{"compound": "Hf0.5Zr0.5O2:(Sc,F) in the polar Pca2₁ phase, 6.25% cation-site Sc and 3.12% anion-site F", "system": "stress-free, Hf15Zr15Sc2O62F2 SQS supercell, one configuration", "method": "r2SCAN+rVV10", "Born effective charge Z* of Sc (average) [e]": 3.96, "Born effective charge Z* of Hf (average) [e]": 5.22, "Born effective charge Z* of Zr (average) [e]": 5.30, "Born effective charge Z* of O (average) [e]": -2.62, "Born effective charge Z* of F (average) [e]": -1.54}
{"compound": "Hf0.5Zr0.5O2:(Sc,P) in the polar Pca2₁ phase, on 3.12% and 3.12% of cation sites respectively", "system": "stress-free, Hf15Zr15ScPO64 SQS supercell, one configuration", "method": "r2SCAN+rVV10", "Born effective charge Z* of Sc (average) [e]": 4.00, "Born effective charge Z* of Hf (average) [e]": 5.23, "Born effective charge Z* of Zr (average) [e]": 5.32, "Born effective charge Z* of P (average) [e]": 4.13, "Born effective charge Z* of O (average) [e]": -2.60}